formula, space group, theory, Curie–Weiss temperature [K]
tetragonal Ti5MnFe4, P4/mmm, r²SCAN, 556
cubic Sr2MgIrO6, Fm-3m, r²SCAN, -573